First-principles data

Q: What does r2SCAN+rVV10 give for Sr4GeTe2(20-1) surface in Cc, no. 9 (remark: may be polar)?
A: The surface energy is 0.7 J/m².

Task: estimate the r²SCAN result for Mo3Ti2HfC6(11-22) surface in P6_322, no. 182.
Answer: surface energy 2.7 J/m²

Q: What does r²SCAN give for AgTa5(010) surface in Cmmm, no. 65?
A: The surface energy is 2.4 J/m².

Q: What does r²SCAN give for the (331) surface of PrRhTe in F-43m (remark: may be polar)?
A: The surface energy is 1.0 J/m².

Q: What does r²SCAN give for the (110) surface of Ti13Rh4Pt15N6 in Pm-3m?
A: The surface energy is 2.3 J/m².

Q: What does GGA-PBEsol give for CuScSb(0001) surface in P6_3mc, no. 186?
A: The surface energy is 1.2 J/m².

Task: estimate the r²SCAN result for the (110) surface of Ta3Ni4Be2Si2 in Immm (no spin).
Answer: surface energy 2.5 J/m²

Q: What does r²SCAN give for Ni3CaBaGe2(101) surface in Pmma, no. 51 (no spin)?
A: The surface energy is 1.0 J/m².